Computed values

Formula; System; Theory; Remark; q_Bader(Kr) [e]; Maximum host-atom displacement [Å]; Glass-network distortion energy ΔE_dist [eV]
a-HfSiO₄; one Kr atom, static structure, most stable location in one simulation box, center-to-nearest-atom distance in undisturbed glass: 2.77 Å, shortest contact: Kr···O 2.85 Å; r2SCAN+rVV10; a learned potential made the glass; 0.02; 0.17; 0.12